Simulation summary

At the HSE06-D3(BJ) on r2SCAN+rVV10 geometries level, one H2O molecule on a suspended pristine bilayer of hexagonal SiO2 (remark: r2SCAN+rVV10 missed its lab check on the few such cases measured; partly strain, at r2SCAN+rVV10's lattice constant) shows a permeation transition-state energy relative to the gas phase of 0.242 eV, a permeation barrier from the physisorbed state of 0.39 eV and an activation energy E_a from the in-pore minimum to the highest point of the crossing path of 0.45 eV.

According to HSE06-D3(BJ) on r2SCAN+rVV10 geometries, a single neon atom on an unsupported h-BN monolayer missing one nitrogen atom (the relaxed defect's two sides differ, and one is called the upper) (remark: r2SCAN+rVV10 missed its lab check on the few such cases measured; partly strain, at r2SCAN+rVV10's lattice constant) has a permeation transition-state energy relative to the gas phase of 6.22 eV and a barrier to pass through the sheet from its physisorption well on the upper side of 6.25 eV.

At the HSE06-D3(BJ) on r2SCAN+rVV10 geometries level, one H2S molecule on free-standing monolayer h-BN with a triangular nine-atom hole (six B and three N) whose 9 rim atoms each carry one H (remark: r2SCAN+rVV10 missed its lab check on the few such cases measured; partly strain, at r2SCAN+rVV10's lattice constant) shows a permeation transition-state energy relative to the gas phase of 0.023 eV and a permeation barrier from the physisorbed state of 0.39 eV.

At the r2SCAN+rVV10 level, O2/graphene (one molecule, free-standing sheet, one C6 ring missing, 6 rim C replaced by N) (remark: r2SCAN+rVV10 missed its lab check on the few such cases measured; one such state, which may not be the lowest) shows an energy relative to the free gas (dissociated and chemisorbed) of 0.101 eV.

According to rev-vdW-DF2 on r2SCAN+rVV10 geometries, one Ar atom on unsupported defective graphene (single C vacancy) (remark: r2SCAN+rVV10 missed its lab check on the few such cases measured; partly strain, at r2SCAN+rVV10's lattice constant) has a permeation transition-state energy relative to the gas phase of 8.73 eV and a permeation barrier from the physisorbed state of 8.82 eV.

At the RPBE-D3(0) on r2SCAN+rVV10 geometries level, a single argon atom on a perfect, unsupported monolayer of hexagonal BN (remark: r2SCAN+rVV10 missed its lab check on the few such cases measured; bonds of the sheet break open; partly strain, at r2SCAN+rVV10's lattice constant) shows a permeation transition-state energy relative to the gas phase of 12.70 eV and a permeation barrier from the physisorbed state of 12.78 eV.